First-principles data

When SrPt2Sb2 (space group P4/nmm) is calculated with r²SCAN, the total solar absorptance of a smooth, flat surface is 42 %, the plasmonic figure of merit −ε′/ε″ at 633 nm is 0.25, the reflectivity R(λ = 633 nm) is 52 %, the visible light transmission (VLT) at 10 nm film thickness is 38 %, the polarization-dependent reflectance difference (633 nm) is 1 points and the average interband ε2 from 800 to 2500 nm is 29.4.